Computed values

Task: estimate the WC result for ordered BaZr$_{0.5}$Ti$_{0.5}$O$_3$ in Amm2 (remark: doubtful).
Answer: hole mass (harmonic mean over directions) 1.214 m_e

Task: estimate the DFT-r2SCAN result for Hf1 O4 Sn1 in Pnc2 (remark: doubtful).
Answer: hole mass (harmonic mean over directions) 2.456 m_e

Q: What does DFT-PBE give for ordered Ga$_{0.75}$Al$_{0.25}$As in Cm?
A: The hole mass (harmonic mean over directions) is 0.126 m_e.

Task: estimate the DFT (LDA) result for LiNbO3-type zinc metagermanate in R3c (-1% biaxial strain in the (10-10) plane).
Answer: hole mass (harmonic mean over directions) 2.587 m_e, energy relative to the unstrained cell 2.299 meV/atom and mean in-plane stress, positive in tension -4.007 GPa

Task: estimate the GLLB-SC result for Br1 Pb2 Sb1 in P3m1.
Answer: hole mass (harmonic mean over directions) 0.907 m_e

Q: What does DFT-PBE give for ordered Ba$_{0.5}$Ca$_{0.5}$TiO$_3$ in Amm2 (-1.5% biaxial strain in the (001) plane, other dimensions held)?
A: The hole mass (harmonic mean over directions) is 1.292 m_e, the energy relative to the unstrained cell is 7.186 meV/atom and the mean in-plane stress, positive in tension is -5.823 GPa.

Task: estimate the DFT (LDA) result for Cd1 I4 Pb1 in R$\bar{3}$m.
Answer: hole mass (harmonic mean over directions) 0.865 m_e

Q: What does PBE+D3 give for silicon(IV) selenide in Ibam (-3.6% uniaxial strain along [001])?
A: The hole mass (harmonic mean over directions) is 1.442 m_e, the energy relative to the unstrained cell is 9.988 meV/atom and the uniaxial stress, positive in tension is -3.074 GPa.

Q: What does DFT-PBEsol give for ordered Sn$_{0.5}$Ge$_{0.5}$S in Cc?
A: The hole mass (harmonic mean over directions) is 0.412 m_e.

Q: What does revTPSS give for Be4Te3Se in P-43m?
A: The hole mass (harmonic mean over directions) is 0.301 m_e.

Task: estimate the DFT-PBEsol result for sodium metaniobate in R3m (remark: doubtful).
Answer: hole mass (harmonic mean over directions) 1.619 m_e

Task: estimate the DFT-PBEsol result for Sc2TaNbO8 in P2 (remark: doubtful).
Answer: hole mass (harmonic mean over directions) 2.661 m_e